Computed values

- clean α-Al$_2$O$_3$(0001) slab, surface Al atom (bonded to 3 O, and to Cl of the adsorbate; 0.5 Å above the adsorbate-free surface's top heavy atom; one of 2 alike) beside the adsorbed product of the step HfCl3* → HfCl2* + Cl* (earlier: HfCl4 dissociates at its bond to Cl), coverage 0.73 per nm²: r2SCAN on r2SCAN+rVV10 geometries (remark: the product may have lower forms) Bader charge of Al (ground state) 2.47 e, Bader charge of Al (with the core hole, counting its charge) 2.89 e, range of the initial-state Al 2p3/2 shifts over the like atoms (highest less lowest) 0.51 eV